Simulation summary

half-Heusler titanium nickel tin (F-43m)
functional: DFT (PBE)
E<sub>form</sub>: -0.54 eV atom⁻¹

neodymium tetraboride (P4/mbm)
functional: r²SCAN+D3
unit-cell parameter a: 7.213 Å
length of lattice vector c: 4.105 Å
expt.: a = 7.219, c = 4.102 Å (tetragonal)